formula, space group, system, theory, remark, result
aqueous cleavage of the Si-O bond of Si(OSiH3)2(O⁻)-OSiH3 (a cluster model of SiO2 in an alkali) by HF with H3O⁺, -, "with 3 extra water molecules treated explicitly, 1 mol L⁻¹ preassembled etchant, via an associative pathway", LC-ωPBE-D3(BJ)/SMD//B3LYP-D4, this method missed its lab check, Gibbs energy of activation at 25 °C taken as the largest increase from the reactants or any preceding minimum 44.9 kJ mol⁻¹; log10 of the per-bond transition state theory rate in s⁻¹ at 25 °C with 1 M preformed etchant complex 4.9
COOH(ads) on Rh(111) (1.9 CH3C5H4/nm² preadsorbed), -, 1.57 nm² surface supercell, rev-vdW-DF2, -, net Bader charge of the adsorbate -0.35 e; adsorption-induced work function change 0.20 eV; maximum harmonic vibrational wavenumber of the adsorbate 3497 cm^-1
"bare Ge(100), with buckled dimers (p(2×2))", -, "reaction MgCp2 → Mg(C5H5)* + C5H5* (dissociative adsorption), 1.28 nm² cell", HSE06-D3(BJ)//r2SCAN+rVV10, not checked against measurements, "pre-reaction adsorption energy, negative when bound -1.07 eV; reaction energy from separated reactants to product -1.25 eV; energy of the product at the best site found, relative to the separated reactants -1.53 eV"
aqueous Zr–N bond cleavage by H2O2 (O–O bond intact) in the Zr(OH)3-NHZr(OH)3 cluster model of an oxidized zirconium nitride surface, -, "3 additional explicit waters, etchant concentration 1 mol/L, via initial coordination of the entering group to the metal", r2SCAN-D4/SMD//B3LYP-D4, "this method missed its lab check; includes the metal's uptake of water; the metal may hold too few waters; forms with a further bridge, which can be much lower, were left out", free-energy change at 25 °C on going from the separated reactants to the fourth transition state (in which Zr–N breaks and H is transferred) -123.3 kJ mol⁻¹
HfO2, Pca21, "Ti on Hf's site next to interstitial H, charge +2, C1 symmetry, local vibrational mode: the highest of 3, mainly a stretch of O-H", r²SCAN, -, fractional contribution of the defect's hydrogen atom to the kinetic energy of the mode 0.94; mode kinetic energy fraction on O at 0.97 Å from the defect's H 0.06
"SiO2 (amorphous, 4.1 surface F per nm²)", -, "Cl atom (bonded to Al) of intact adsorbed AlMe2Cl, areal coverage of 0.69 per square nanometer", HSE06 ΔSCF on r2SCAN+rVV10 geometries, "its lab check passed, but had no case like this; one small patch, and a learned potential made the glass; the surface is metastable, as it has a lower form; at best metastable, as a reacted form is lower", "Cl 2p3/2 binding energy (referenced to the vacuum level of the adsorbate-free surface, calibrated to one measured line) 204.41 eV"
amorphous In-Ga-O with In:Ga = 1:5, -, O vacancy (charge +1), LAK on r2SCAN geometries, not checked against measurements; a learned potential made the glass; such forms are almost never the stable ones; some sites may ionize in a larger cell; some sites aren't minima in HSE06, "square root of the second central moment of the full In, Ga and H EPR hyperfine pattern (mean over 27 sites) 146.4 mT; lowest root-mean-square width of the overall ESR hyperfine envelope from In, Ga and H nuclei among 27 sites 52.1 mT; square root of the second central moment of the full In, Ga and H EPR hyperfine pattern, maximum over 27 sites 711.0 mT; standard deviation (1σ) across 27 sites of the overall rms ESR linewidth from In, Ga and H hyperfine coupling 140.0 mT"
a-In2O3, -, "O atom (bonded to 3 In; to 4 In without the defect; 3.58 Å from the defect) at an O vacancy with one H 3.8 Å away (charge -1; as H on metal; the missing O was bonded to 3 In; the metals nearest to the vacant site are In at 1.8 Å, In at 1.9 Å, In at 2.2 Å, In at 3.5 Å and In at 3.5 Å)", LAK on r2SCAN geometries, "such values missed their lab check; a learned potential made the glass; it may ionize in a larger cell; metals trap two of the electrons, and in HSE06 such forms are almost never as stable as charge +1", ¹⁷O quadrupolar coupling constant C_Q 3.34 MHz
hydroxyl-covered anatase TiO2(001) with a terminal OH density of 4.7 × 10¹⁴ cm⁻², -, "F atom (bonded to Ti of the surface; one of 2 alike) of reacted NF3 (split into NO (with O from the slab, with no bond to the surface) and 3 × F (on Ti)), areal coverage of 0.78 per square nanometer", r2SCAN on r2SCAN+rVV10 geometries, the real surface's full reconstruction is left out; other products may be lower, "initial-state Bader charge of F (no core hole) -0.65 e; F Bader charge (core-hole state, incl. hole charge) 0.02 e; Bader electron gain ΔN of the adsorbate in response to core ionization (overestimates the transferred charge) 0.34; range of initial-state F 1s core-level shifts among like atoms (max − min) 0.24 eV"
zinc-blende Si0.5Ge0.5, F-43m, "Tc_Si center, an ordered alloy, charge 0, spin 1/2, about D2d symmetry, nucleus: Si with 4 Ge at 2.40 to 2.41 Å, 3.93 Å from the atom with the most spin, mean of 8 alike", DD-PBE0 on HSE06 geometries, the isotropic part lacks core polarization, ²⁹Si isotropic hyperfine coupling constant -2.22 MHz; axial spin-dipolar term b of the ²⁹Si A-tensor (A∥ = a_iso + 2b) -0.52 MHz
amorphous In-Ga-Zn-O (In:Ga:Zn = 3:1:2), -, "O atom (neighbours Ga at 1.89 Å (which has 4 O), In at 2.10 Å (5 O), In at 2.18 Å (6 O), In at 2.33 Å (5 O); 2.7 Å from the defect) at interstitial H (charge -1; as H on metal; nearest metals In at 1.9 Å, In at 2.0 Å, Zn at 2.3 Å, Zn at 2.8 Å and In at 3.2 Å)", r²SCAN, such values missed their lab check; a learned potential made the glass; usually not the lowest form at this charge, ¹⁷O quadrupolar coupling constant C_Q 2.78 MHz; EFG asymmetry parameter η 0.80
Ru self-diffusion along the coincidence interface of Ru(0001) with N-terminated TiN(111), -, "16:13 surface unit cells, twist angle 13.9°, in-plane strain in TiN of 0.3% and 0.3%", RPBE, the same calculation in r2SCAN missed its lab check; an idealized interface, energy required to form a Ru vacancy 0.64 eV; self-interstitial formation energy E_f^SIA of Ru 4.42 eV
amorphous In-Ga-Zn-O (In:Ga:Zn = 2:1:3), -, "O atom (bonded to 2 Ga and 1 Zn; 3.30 Å from the defect) at an O vacancy holding one H (charge -1; as H on metal; the missing O was bonded to 2 In and 2 Zn; nearest metals In at 2.2 Å, In at 2.3 Å, Zn at 2.4 Å, Ga at 2.9 Å and Zn at 3.0 Å)", r²SCAN, "such values missed their lab check; a learned potential made the glass; it may ionize in a larger cell; metals trap two of the electrons, and in HSE06 such forms are almost never as stable as charge +1", ¹⁷O quadrupolar coupling constant C_Q 5.36 MHz; EFG asymmetry parameter η 0.45
amorphous Ga-Zn-O with Ga:Zn = 1:2, -, "O atom (bonded to 1 Ga and 3 Zn; 2.70 Å from the defect) at an O vacancy holding one H (charge +1; as H on metal; the missing O was bonded to 2 Ga and 1 Zn; nearest metals Ga at 2.1 Å, Zn at 2.3 Å, Ga at 2.4 Å, Ga at 3.0 Å and Zn at 3.2 Å)", HSE06 on r2SCAN geometries, "such values missed their lab check; a learned potential made the glass; includes a lasting rearrangement of the glass; the sign means little, as η is near 1", ¹⁷O quadrupolar coupling constant C_Q -1.62 MHz
gas-phase dissociation ScCp2(SH)⁻ → ScCp2 + SH⁻, -, -, ωB97M-V//ωB97X-D3(BJ), not checked against measurements, energy change on dissociation at 0 K 2.12 eV
(001) SnF4, -, "ligand transfer F* + Ga(CH3)3 → CH3* + GaF(CH3)2, which hands CH3 to a top Sn atom (originally bonded to 6 F), surface unit cell of 1.65 nm²", HSE06-D3(BJ)//r2SCAN+rVV10, r2SCAN+rVV10 missed its lab check on barriers; a more strongly bound state lies off this path, overall barrier including desorption (largest rise from any state to a later one) 0.88 eV
clean (2×2)-reconstructed AlN(000-1) with aluminum adatoms, -, "reaction Al(CH3)3(g) → Al(CH3)2* + CH3* (dissociative adsorption; Al(CH3)2 goes to the N rest atom and CH3 to the Al adatom) at an adatom and the nearest rest atom (bare Al and bare N), surface cell area 1.00 nm²", HSE06-D3(BJ)//r2SCAN+rVV10, r2SCAN+rVV10 missed its lab check on barriers; other bonds change too, ΔE‡_rev 2.12 eV
gaseous InMe(dmp), -, name: (3-dimethylaminopropyl)(methyl)indium, G0W0@ωB97X-D3(BJ)//ωB97X-D3(BJ), not checked against measurements, "binding energy of occupied level 1 counted down from the HOMO, degenerate levels counted once 6.0 eV; binding energy of occupied level 2 counted down from the HOMO, degenerate levels counted once 8.1 eV; binding energy of occupied level 3 counted down from the HOMO, degenerate levels counted once 8.5 eV; binding energy of occupied level 4 counted down from the HOMO, degenerate levels counted once 9.4 eV; binding energy of occupied level 5 counted down from the HOMO, degenerate levels counted once 9.6 eV; binding energy of occupied level 6 counted down from the HOMO, degenerate levels counted once 11.5 eV"
the aqueous cleavage of the Si-O bond of SiF3-OHf(OH)3 (a cluster model of a silicate of Hf) by water, -, "3 further explicit waters, in pure water, associative path", PBE0-D3(BJ)/SMD//B3LYP-D4, "this method missed its lab check; includes the metal's uptake of water; the metal may hold too few waters; forms with a further bridge, which can be much lower, were left out", "complexation free energy at 25 °C (reactant complex minus separated reactants) -36.2 kJ mol⁻¹; ΔG‡(TS1) vs. separated reactants (Si–O formation + H transfer, 25 °C) -6.1 kJ mol⁻¹; free energy of intermediate 1 (adduct) at 25 °C with respect to the separated reactants -39.3 kJ mol⁻¹; G(TS2, 2 H transfers) − G(separated reactants) at 25 °C -1.1 kJ mol⁻¹; Gibbs energy ΔG of the 2nd intermediate (addition complex) relative to the infinitely separated reactants at 25 °C -19.3 kJ mol⁻¹; Gibbs free energy of TS3 (Si-O bond formation) relative to the separated reactants at 25 °C 2.3 kJ mol⁻¹"
3C-SiC, -, "F_C center, net spin moment: 0 μB for charge +3, 1 μB for charge +2", HSE, -, transition level ε(3+/2+) measured from the VBM 1.10 eV; transition level ε(3+/2+) measured down from the CBM 1.12 eV
HfZrO4, Pc, "La on Zr's site, net spin 3 μB at charge +2 and 2 μB at charge +1", HSE, "the same atoms are lower as another defect; the spin is unsure; the carrier changes its orbital on the way; the host also self-traps holes; from an extrapolated curve; such barriers missed their lab check, and real ones can be far lower", "non-radiative hole-capture barrier by Marcus theory, starting from charge state +1 0.12 eV"
amorphous GeSe2, -, "one CO molecule, at one cell's lowest site, centred 3.29 Å from the nearest atom of the undisturbed glass, closest contact C to Se 3.41 Å, at rest", r2SCAN+rVV10, a learned potential made the glass, rigid-host harmonic ω_max of the guest 2150 cm^-1; 2nd highest harmonic eigenfrequency of the guest with the glass immobilised 160 cm^-1; 3rd largest harmonic wavenumber of the guest species with the host immobilized 100 cm^-1; 4th highest harmonic frequency from the guest-only partial Hessian 90 cm^-1; 5th highest harmonic frequency from the guest-only partial Hessian 60 cm^-1; 6th highest harmonic frequency from the guest-only partial Hessian 50 cm^-1
ligand-exchange pathway from TiH2Br2 + BH3 to TiH3Br + BH2Br in the gas phase, -, -, collision-limit rate theory on r2SCAN-D4//ωB97X-D3(BJ), "not checked against measurements; no saddle was found, and the real rate may be far lower; the pair may be trapped as a complex", common logarithm of an upper bound on the second-order rate coefficient in cm³ molecule⁻¹ s⁻¹ at 100 °C in the infinite-pressure limit -26.4; common logarithm of an upper bound on the second-order rate coefficient in cm³ molecule⁻¹ s⁻¹ at 200 °C in the infinite-pressure limit -22.6; common logarithm of an upper bound on the second-order rate coefficient in cm³ molecule⁻¹ s⁻¹ at 300 °C in the infinite-pressure limit -20.1; common logarithm of an upper bound on the second-order rate coefficient in cm³ molecule⁻¹ s⁻¹ at 400 °C in the infinite-pressure limit -18.4
zinc-blende CdTe, -, "Pd_Cd center, net spin moment: 3 μB for charge +1, 2 μB for charge 0", HISS, this method missed its lab check, transition level ε(+/0) measured from the VBM 0.14 eV; transition level ε(+/0) measured down from the CBM 1.71 eV
adlayer of dmap on Al/Cu-terminated η2-CuAl(001) (axes b < c < a), -, "1.48 nm² cell, dmap: 1-dimethylamino-2-propoxide", optB88-vdW//rev-vdW-DF2, not checked against measurements, "ΔE_f per adsorbate at θ = 0.7 nm⁻² (ref. CH4(g), H2O(g), NH3(g), H2(g)) 2.04 eV; ΔE_f per adsorbate at θ = 1.4 nm⁻² (ref. CH4(g), H2O(g), NH3(g), H2(g)) 2.03 eV; ΔE_f per adsorbate at θ = 2.0 nm⁻² (ref. CH4(g), H2O(g), NH3(g), H2(g)) 2.04 eV; ΔE_f per adsorbate at θ = 2.7 nm⁻² (ref. CH4(g), H2O(g), NH3(g), H2(g)) 2.20 eV; ΔE_f per adsorbate at θ = 4.1 nm⁻² (ref. CH4(g), H2O(g), NH3(g), H2(g)) 2.74 eV"
(0001)-oriented wurtzite Al0.67Sc0.33N sandwiched between bottom Pt(111) and top W(110) in short circuit, -, "8 cation planes thick, ordered alloy with zigzag chains of the rarer cation, fcc Pt and bcc W strained to fit the film, abrupt single-domain model, polarized away from the top interface, planes counted from the interface that the polarization points away from", r2SCAN+rVV10, not checked against measurements; an electrode reconstructed, mean Bader charge per cation in cation plane 7 2.22 e; mean Bader charge per cation in cation plane 8 2.18 e
Ta substituting for Ni at the Σ9 (221)[1-10] symmetric tilt grain boundary in CsCl-type NiAl, -, A = 0.74 nm² per solute, r²SCAN, not checked against measurements; may depend strongly on the coverage; the cut leaves faces that lie above the crystal's plain ones, "Rice-Wang change in work of separation per solute atom, solute at its most stable site on either fracture surface (negative if embrittling) -0.80 eV; ΔW_sep per unit area with the solute on its preferred fracture surface, at the most stable site -0.17 J/m^2; surface segregation energy from a substitutional site in bulk NiAl, solute at its most stable site on either fracture surface (negative if bound) -2.24 eV"
hydrogenated amorphous silicon carbide (SiC:H) with 42% H (modelled as Si40C44H60), -, "reaction Si-CH3 + H2S → Si-SH + CH4 of one molecule with one Si-CH3 bond, at one 1.86 Å bond picked as typical, with the attacked Si bonded to 4 C, and the leaving C to 3 H and 1 Si at angles of 107°, 113° and 114° to the bond, with the molecule beside it, before it reacts", r2SCAN+rVV10, the glass is a bond-switching model, distance between the attacked Si and the leaving C 1.86 Å; distance of the molecule's sulfur atom from the attacked silicon atom 4.78 Å; separation between the incoming molecule's S and the transferred H 1.35 Å; distance between the leaving-group carbon and the transferring hydrogen 3.46 Å
"Sc2O3 (bixbyite), (111) surface, no adsorbates", -, "ligand transfer O* + SOCl2 → O-SOCl* + Cl*, which hands Cl to a top Sc atom (originally bonded to 5 O), surface unit cell of 1.67 nm²", ωB97M-V//r2SCAN+rVV10, not checked against measurements; the ligand ends on another atom, reaction barrier with respect to the adsorbed reactant 0.64 eV; apparent activation barrier relative to the separated reactants -0.33 eV; activation barrier in the reverse direction 3.05 eV
amorphous In-Ga-Zn-O (In:Ga:Zn = 1:2:1), -, "Zn atom (bonded to 4 O; 1.90 Å from the defect) at an O vacancy holding one H (charge +1; as H on metal; the missing O was bonded to 1 In and 2 Zn; nearest metals Zn at 1.9 Å, In at 1.9 Å, Zn at 1.9 Å, Ga at 3.5 Å and Ga at 3.7 Å)", r²SCAN, such values missed their lab check; a learned potential made the glass; includes a lasting rearrangement of the glass, ⁶⁷Zn quadrupole coupling C_Q (eQV_zz/h) -26.3 MHz; EFG asymmetry parameter η 0.54
Al2SiO5 (amorphous), -, one Kr atom, r2SCAN on r2SCAN+rVV10 geometries, not checked against measurements; a learned potential made the glass; in some cells counted from a lower form of the glass, "solution energy E_sol at the lowest-energy site (gas-phase reference, negative = bound, median over 5 simulation cells) 0.86 eV"
amorphous In-Zn-O with In:Zn = 1:1, -, "O atom (bonded to 3 In and 1 Zn at 1.94 to 2.24 Å), defect-free, melt-quenched sample 6", LAK on r2SCAN geometries, such values missed their lab check; a learned potential made the glass, ¹⁷O quadrupolar coupling constant C_Q 2.54 MHz